Within r2SCAN, La2Ni2In in P4/mbm (r2SCAN structure) is found to have a G/A (ballistic) across (001) of 0.505 ×10¹⁵ S/m², a G/A (ballistic) across (100) of 0.423 ×10¹⁵ S/m², a G/A (ballistic) across (110) of 0.439 ×10¹⁵ S/m², a G/A (ballistic) across (101) of 0.510 ×10¹⁵ S/m² and a G/A (ballistic) across (111) of 0.510 ×10¹⁵ S/m².

Within r2SCAN, the nitrogen-on-oxygen substitutional defect in InGaZnO4 (amorphous, low density, 4.75 g/cm³) (charge 0, with N bonded to Ga at 1.91 Å, Zn at 1.97 Å, In at 2.26 Å, In at 2.64 Å) (remark: a learned potential made the glass) is found to have a q_Bader of that N of -1.20 e.

Within r2SCAN on HSE06 geometries, a C dopant on a N site (C_N) in aluminum nitride (AlN) (charge 0, spin 1/2, about Cs symmetry, nucleus: Al with 4 N at 1.89 to 1.92 Å, 4.79 Å from the atom with the most spin) is found to have a quadrupole coupling constant CQ(²⁷Al) of 2.96 MHz and an atomic spin population (Voronoi partitioning) of 0.006 electrons.

Within RPBE//rev-vdW-DF2, SiH2OH_ads on ruthenium (0001) (remark: the same calculation in rev-vdW-DF2 missed its lab check; a bond is so stretched that an adsorbate may be little more than its pieces; some starts fell apart, so it may be short-lived) is found to have a ΔEf (vs. H2O(g), SiH4(g), H2(g)) of -2.46 eV.

Within optB86b-vdW on r2SCAN geometries, Co on Ti's site in TiAlN2 in I41/amd (an ordered alloy) (remark: not checked against measurements) is found to have a defect formation energy of dissolved Co, chemical potentials fixed by bulk Co and bulk Ti of 3.77 eV.

Within PBEsol ΔSCF on r2SCAN+rVV10 geometries, a surface Cl atom (bonded to Al; level with the surface's top heavy atom; one of 7 alike) of chlorinated α-Al2O3(0001), with 5.1 terminal Cl and 5.1 bridging OH per nm² (remark: its lab check passed, but had no case like this) is found to have a binding energy Eb of the chlorine 2p3/2 level with respect to the vacuum level on a scale anchored to one measured peak of 205.57 eV.

Within RPBE, the vacancy-mediated Mo self-diffusion jump in molybdenum disilicide (MoSi2) in I4/mmm (migration path of 3.2 Å, initial-to-final site vector (0, -1, 0) in crystal coordinates) (remark: not checked against measurements) is found to have a migration barrier of 5.93 eV.

B on Si's site with added H near the interface of HfO2/SiO2 on Si0.75Ge0.25(001) strained to Si (depth 3.1 Å in Si0.75Ge0.25 from interface 1, upper Si0.75Ge0.25(001)/SiO2 interface) was studied in r2SCAN (remark: one site in one model; not checked against measurements), where its binding energy Eb referenced to an isolated H atom, positive for a bound state, with the defect charge unchanged at -1 equals 1.42 eV, its hydrogen binding energy referenced to the free atom (Fermi energy at the Si0.75Ge0.25 valence-band maximum, positive if favourable) equals 2.06 eV, its E_bind(H) (isolated-atom reference, exothermic positive, EF at midgap of Si0.75Ge0.25) equals 1.78 eV and its H removal energy referenced to the free atom at EF = Ev + Eg of Si0.75Ge0.25 (positive if bound) equals 1.49 eV.

atomic Rh on single-layer graphene (isolated adatom) was studied in r2SCAN+rVV10, where its closest C separation at the energetically most favourable adsorption site equals 2.28 Å, its height above the topmost atom of the clean surface at the most stable adsorption site equals 1.79 Å, its QTAIM (Bader) charge at the minimum-energy site equals 0.33 e and its magnitude of the Hirshfeld atomic spin population N↑ − N↓ of the adatom at the minimum-energy site equals 0.89 Bohr magnetons.

Ti substituting for Al at the Σ5 (310)[001] symmetric tilt grain boundary in CsCl-type RuAl (1.18 solute atoms per nm²) was studied in r2SCAN (remark: the solute's site lies off the boundary plane), where its min. Ti-Ru interatomic distance, d_min equals 2.56 Å, its min. Ti-Al interatomic distance, d_min equals 2.83 Å, its Ti solute Bader net charge equals 1.49 e and its expansion normal to the boundary relative to the clean boundary equals 0.02 Å.

A Zn vacancy next to a Cu dopant on a Zn site (V_Zn–Cu_Zn) in zinc oxide (ZnO) (charge +1, spin 2, about C1 symmetry, nucleus: Cu with 4 O at 1.82 to 1.94 Å, part of the defect and with the most spin) was studied in DD-PBE0 on HSE06 geometries (remark: transition-metal guests' couplings missed their lab check; the ground state is unsure; sensitive to the k-mesh; much of the isotropic part may be the PAW potential's error; the orbital term is left out, and may be large), where its ⁶³Cu isotropic hyperfine constant equals -122 MHz.

a single gas-phase pair of neutral Sr and Bi atoms (for the lowest state found, signed by the polarity of the bismuth end) was studied in scalar-relativistic r2SCAN, where its dipole moment at R = 1.4 Å equals -1.81 D, its dipole moment at R = 1.5 Å equals -1.97 D, its dipole moment at R = 1.6 Å equals -1.96 D, its dipole moment at R = 1.8 Å equals -1.81 D, its dipole moment at R = 2 Å equals -3.73 D and its dipole moment at R = 2.2 Å equals -6.12 D.

Within HSE06 on r2SCAN geometries, an O atom (bonded to 1 In and 3 Zn at 1.98 to 2.16 Å) in amorphous mixed oxide of indium, gallium and zinc in the atomic proportions 5:1:3 (pristine, quenched model 1) (remark: such values missed their lab check; a learned potential made the glass; the sign means little, as η is near 1) is found to have an oxygen-17 quadrupolar coupling C_Q of 1.85 MHz.

Within DD-r2SCAN, a Ga vacancy (V_Ga) in gallium arsenide (GaAs) (spin state with total moment 1 μB for defect charge -2 and 0 μB for defect charge -3) (remark: from an extrapolated curve; such barriers missed their lab check, and real ones can be far lower) is found to have a Marcus barrier for conduction-band electron capture by the -2 charge state of 0.21 eV and a Marcus barrier for hole capture in charge state -3 of 0.40 eV.

Within PBE0-D3(BJ)//ωB97X-D3(BJ), the gas-phase ion-pair formation e⁻ + GeMe3(OSiMe3) → GeMe2(OSiMe3)⁺ + CH3⁻ + e⁻ (remark: not checked against measurements) is found to have a 0 K thermochemical threshold energy of 9.58 eV.

the ligand-exchange pathway from VOCl3 + Si2H6 to VH(O)Cl2 + SiH3SiH2Cl in the gas phase was studied in ωB97M-V//ωB97X-D3(BJ), where its ratio of the Eckart tunneling-corrected to the uncorrected rate constant for the highest TS at 100 °C equals 1.1, its ratio of the Eckart tunneling-corrected to the uncorrected rate constant for the highest TS at 200 °C equals 1, its ratio of the Eckart tunneling-corrected to the uncorrected rate constant for the highest TS at 300 °C equals 1 and its ratio of the Eckart tunneling-corrected to the uncorrected rate constant for the highest TS at 400 °C equals 1.

A Sb dopant on a Pb site (Sb_Pb) in tetragonal PTO (each chemical potential set to the energy per atom of the pure element) was studied in rev-vdW-DF2 with HSE06 band edges (remark: not checked against measurements), where its formation energy (EF = Eg/2) equals 0.24 eV and its favored charge state for the Fermi level at the gap center equals 1 e.

Within r2SCAN+rVV10, a substrate-free HfO2 film with a thickness of 8 cation layers, cut parallel to the (011) plane of the polar Pca21 crystal (polar axis c, in-plane lattice relaxed, with areas as cut, with 1 × (OH⁻ added on the positive face and H⁺ added on the negative face) per 37 Å² cell) (remark: the same calculation in HSE06 missed its lab check; sensitive to the arrangement of H; the k-mesh can miss a band edge) is found to have an IE from the bulk valence band edge (P⁺ face) of 7.38 eV and an ionisation energy from the bulk band edge (polarisation's negative face) of 6.36 eV.

Within LDA, 3-layer WSe2 with mixed 3R/2H stacking (AbA BcB CbC) (stacking written from the bottom layer up, anion sites capitalized) (remark: not checked against measurements) is found to have a ΔV (electrostatic potential averaged over atomic sites, layer 2 − layer 1, counted from the bottom) of -50.2 mV and a ΔV (electrostatic potential averaged over atomic sites, layer 3 − layer 2, counted from the bottom) of -14.5 mV.

Within LDA, the layered Ruddlesden-Popper perovskite Sr4Ti3O10 (stress-free, space group Cmce, the ideal Ruddlesden-Popper cell's axes a ≤ b) (remark: not checked against measurements) is found to have a mean metal–anion–metal bridging angle between octahedra of 175.8 deg.

H at an interstitial site (H_i) in titanium (Ti) in P63/mmc (alternative low-energy site, H coordinated by 4 Ti, 1.76 Å from the nearest ideal Ti position) was studied in PBEsol on rescaled r2SCAN geometries (remark: not checked against measurements), where its energy relative to the most stable r2SCAN site (H with 6 Ti neighbors) excluding zero-point energy equals 0.12 eV.

Within r2SCAN+rVV10, the band of the C-H stretch of CH2 bonded to C and N (the higher in wavenumber of 2 such; 2 modes per cell) at the reacting site after the step Hf(NEtMe)4 → Hf(NEtMe)3* + NEtMe* on p(2×2) asymmetric-dimer phase of bare Si(100) (1.2 nm² surface cell) (remark: the product may have lower forms) is found to have a mean harmonic wavenumber weighted by IR intensity of 3023 cm-1, an anharmonic frequency (Morse estimate) of 2887 cm-1 and a harmonic frequency with H replaced by D of 2233 cm-1.

adsorbed O2 on Al/Rh-terminated RhAl(110) was studied in optB88-vdW//rev-vdW-DF2 (remark: the same calculation in rev-vdW-DF2 missed its lab check on binding energies; some starts fell apart, so it may be short-lived), where its G_ads (harmonic), 10 Pa, 200 °C equals -0.44 eV, its G_ads (harmonic), 10 Pa, 300 °C equals -0.20 eV and its G_ads (harmonic), 10 Pa, 400 °C equals 0.05 eV.

F⁻-induced Si–O bond scission in the SiO2 model cluster Si(OSiH3)(OH)F-OSiH3 in water (with 3 extra explicit water molecules and 1 M etchant, via an associative route) was studied in r2SCAN-D4/SMD//B3LYP-D4 (remark: this method missed its lab check), where its Gibbs free energy of the reactant complex relative to the separated reactants at 25 °C equals 8.3 kJ mol⁻¹, its ΔG‡(TS1) vs. separated reactants (Si–F formation, 25 °C) equals 20.5 kJ mol⁻¹, its relative Gibbs energy of the intermediate adduct (25 °C, separated reactants taken as zero) equals -1.6 kJ mol⁻¹, its ΔG of TS2 vs. separated reactants (Si–O cleavage, 25 °C) equals 55.7 kJ mol⁻¹ and its product-complex free energy at 25 °C, referenced to the free reactants equals 10.5 kJ mol⁻¹.